Simulation summary

SOGGA run on V3Mn4Si in R-3m, Sn substituting for V (8-fold site), 1 in 12 (remark: doubtful: it includes the strain energy of another functional's geometry) finished: substitution energy = 1.27 eV
r²SCAN run on AuRh₄La₂As₃ in P-4m2, neutral rhodium monovacancy (V_Rh) (site 3 of 3), 30-atom supercell, referenced to the pure elements finished: formation energy = -0.40 eV
GGA-PBEsol run on Mo₂WZrS₈ in P-6m2, rhenium atom occupying a molybdenum lattice site (Re_Mo), 1 out of 6 (remark: doubtful: it includes the strain energy of another functional's geometry) finished: substitution energy = 1.50 eV
PET-OMat-S (machine-learned potential) run on ordered Ta₀.₆₂₅Nb₀.₃₇₅N in Amm2 finished: transverse speed of sound in a polycrystal = 3.791 km/s, elastic Debye temperature = 568.5 K
DFT-LDA run on CoScH₃ in Cmcm (remark: doubtful: it includes the strain energy of another functional's geometry) finished: formation energy = -0.67 eV/atom
GGA-PBEsol run on Hf₃Se in Cmcm finished: lowest optical phonon at the zone centre (negative if imaginary) = 70.42 cm⁻¹
HSE run on AgBF₅ in P4/n, oxygen atom occupying a fluorine lattice site (O_F) (2-fold site), 5% O-doped finished: density of states within about 0.4 eV of the Fermi level = 0.264 states/eV per atom
HSE run on HgGeF₆ in R-3, silver atom occupying a mercury lattice site (Ag_Hg), 1 out of 4 finished: calculated gap between filled and empty levels = 2.272 eV, net spin moment of the cell = 1 μB, largest spin moment on one atom = 0.744 μB
GGA-PBEsol run on HfN, (11-20) film, about 8 Å thick, with Mo for the outermost Hf finished: work function = 4.30 eV
SevenNet-0+D3(BJ) (machine-learned potential) run on GaNa₅Ge₂ in P2₁/m, neutral sodium monovacancy (V_Na) (13-fold site), 32-atom supercell, referenced to the pure elements finished: formation energy = 1.05 eV
r²SCAN run on Zn₃Sr₃Si₂Ge in R32 finished: volume = 24.2 Å³/atom
GGA-PBEsol run on GaCuDy₂ in P4/mmm (remark: not the ground state) finished: volume = 21.0 Å³/atom
HSE run on Ga₂HfY₂(100) slab in P4/mbm, 14.5-Å-thick slab finished: work function = 3.22 eV
GGA-PBEsol run on Al₄AgLaGe₂ in R-3m finished: formation energy = -0.33 eV/atom
r²SCAN run on LiSr4Ta3O12 in Im-3m finished: formation energy = -3.22 eV/atom
rVV10 run on Re₂Mo₂S₅Se₃ in Pm finished: calculated band gap = 0.00 eV
r²SCAN run on Ti₅ZrC₆ in C2/m, neutral titanium monovacancy (V_Ti) (site 2 of 3), periodic cell with 36 atoms finished: density of states within about 0.4 eV of the Fermi level = 0.236 states/eV per atom
r2SCAN+SOC run on CaZn2GaAl in I-4m2, (100) surface, 6.1 Å film finished: density of states within about 0.2 eV of the Fermi level = 0.529 states/eV per atom
HSE run on Y2Ni2Ga in Immm, (100) surface, 8.3 Å film finished: calculated band gap = 0.00 eV
HSE run on CoAuIn₂Sb₂(11-20) slab in R-3m, 4.4-Å-thick slab finished: density of states within about 0.2 eV of the Fermi level = 0.357 states/eV per atom
r²SCAN run on Ga₃IrMg₃Ge₂(10-10) slab in P-62m, 11.8-Å-thick slab finished: work function = 3.97 eV
r²SCAN run on RhCuSiS₄ in Imma, neutral rhodium monovacancy (V_Rh), 56-atom supercell, referenced to the pure elements finished: formation energy = 4.15 eV
optB88-vdW run on ZrBa₆O₈ in I4/mmm, potassium atom occupying a barium lattice site (K_Ba), 1 out of 12 (remark: doubtful: the moment doesn't fit the electron count, so bands are partly filled on this k-mesh) finished: net spin moment of the cell = 0.638 μB, largest spin moment on one atom = 0.066 μB
HSE run on Mg₇YC₈N₁₆ in C2/m, middle dopant pair finished: calculated gap between filled and empty levels = 2.369 eV